compound; case; theory; remark; shift of the vacuum level from the unmodified surface (against the potential deep in the slab) [eV]
bare InP(110) following bromine adsorption, 4.1 × 10¹⁴ cm⁻² Br added; 1.47 nm² cell; RPBE//r2SCAN+rVV10; "a rebuilt layer, which a real surface needn't reach; r2SCAN+rVV10 missed its lab check on level shifts"; 1.00
rearranged form of bare monoclinic ZrO2(001), after replacing 0.9 O per nm² by S; 1.07 nm² cell; r2SCAN+rVV10; -; 0.11
β-Si3N4(10-10) terminated by 4.5 NH2 and 4.5 NH per nm², after substitution of 0.8 NH2 per nm² by F; 1.32 nm² cell; HSE06//r2SCAN+rVV10; -; 0.23
Ge(111), with one H on each top Ge atom, after replacing 0.8 H per nm² by F; 1.25 nm² cell; HSE06//r2SCAN+rVV10; r2SCAN+rVV10 missed its lab check on level shifts; 0.32